Simulation summary

(101) face of α-cristobalite (SiO2) bearing 4.9 single silanols (≡Si–OH) per square nanometre, reaction O-SiH2(NHtBu)* + N2O → O-SiH(NHtBu)(OH)* + N2 (oxidant's insertion; following O-H* + SiH2(NHtBu)2 → O-SiH2(NHtBu)* + tBuNH2; the grafted Si is bonded to one O of the surface), lateral cell size 1.63 nm² by transition-state theory on HSE06-D3(BJ)//r2SCAN+rVV10 (remark: not checked against measurements; a lower path may exist) -> decadic logarithm of the unimolecular rate constant (s⁻¹) for reaction of the adsorbed complex at 300 °C -5.5, decadic logarithm of the unimolecular rate constant (s⁻¹) for reaction of the adsorbed complex at 400 °C -2.7